Simulation summary

| Compound | System | Method | Remark | ΔE_vac (P+ surface minus P− surface) [eV] |
|---|---|---|---|---|
| freestanding HfO2 membrane with (001) faces and 6 cation layers, derived from the polar oIII polymorph (Pca2_1) | polar axis [001], adsorbates: Cl⁻ (positive face) and H⁺ (negative face), 1 each per 26 Å² | LDA on r²SCAN+rVV10 geometries | not checked against measurements; sensitive to the arrangement of H | 0.35 |